| Compound | Space group | Theory | Result |
|---|---|---|---|
| CaPa<sub>2</sub>F<sub>11</sub> | Ibam, #72 | r2SCAN | minimum protactinium–fluorine bond distance d<sub>min</sub> 2.15 Å; minimum calcium–fluorine bond distance d<sub>min</sub> 2.37 Å |
| FrYbCdTe<sub>3</sub> | Cmcm, #63 | r2SCAN+rVV10 | minimum cadmium–tellurium bond distance d<sub>min</sub> 2.79 Å; minimum ytterbium–tellurium bond distance d<sub>min</sub> 3.10 Å; minimum francium–tellurium bond distance d<sub>min</sub> 3.89 Å |